{"formula": "Zr4CuC2N", "sg": "R-3m, no. 166", "case": "neutral Cu on the N site, 32-site supercell", "xc": "GGA-PBEsol", "density of states within about 0.4 eV of the Fermi level [states/eV per atom]": 0.436}
{"formula": "V8O", "sg": "P42/mnm, no. 136", "xc": "LDA+U", "density of states within about 0.4 eV of the Fermi level [states/eV per atom]": 0.933}
{"formula": "La2Rh4GaSn3", "sg": "C222, no. 21", "xc": "r²SCAN", "density of states within about 0.4 eV of the Fermi level [states/eV per atom]": 0.669}
{"formula": "CaSi3", "sg": "I4/mmm, no. 139", "xc": "r²SCAN+rVV10", "density of states within about 0.4 eV of the Fermi level [states/eV per atom]": 0.318}
{"formula": "Ir4CuGa3", "sg": "I4/mmm, no. 139", "xc": "MS0", "density of states within about 0.4 eV of the Fermi level [states/eV per atom]": 0.385}
{"formula": "YHfCu4", "sg": "P4/mmm, no. 123", "xc": "BEEF-vdW", "density of states within about 0.4 eV of the Fermi level [states/eV per atom]": 0.440}
{"formula": "ZrTi3NbN5", "sg": "R3m, no. 160", "case": "neutral vacancy on the Ti sublattice (site 3 of 3), 40-site supercell", "xc": "GAM", "remark": "doubtful: the cells may differ in a second way, such as a distortion that only some of them made, so their differences needn't come from the stated change", "density of states within about 0.4 eV of the Fermi level [states/eV per atom]": 0.391}
{"formula": "Ir3Ru", "sg": "Fmmm, no. 69", "xc": "N12", "density of states within about 0.4 eV of the Fermi level [states/eV per atom]": 0.984}
{"formula": "Nb6VAl", "sg": "Pm-3, no. 200", "case": "Hf at the vanadium position, 1/4 substitution", "xc": "rVV10", "density of states within about 0.4 eV of the Fermi level [states/eV per atom]": 1.063}
{"formula": "La2Ir3Ga", "sg": "R-3m, no. 166", "case": "neutral vacancy on the La sublattice, 24-site supercell", "xc": "GGA-PBEsol", "density of states within about 0.4 eV of the Fermi level [states/eV per atom]": 0.584}
{"formula": "PdGeTe", "sg": "P213", "case": "neutral Pd-on-Te antisite, 24-atom cell", "xc": "rev-vdW-DF2", "density of states within about 0.4 eV of the Fermi level [states/eV per atom]": 0.406}
{"formula": "Sr2Au6Zn3", "sg": "R-3c, no. 167", "case": "neutral vacancy on the Sr sublattice, 44-site supercell", "xc": "HSE", "density of states within about 0.4 eV of the Fermi level [states/eV per atom]": 0.303}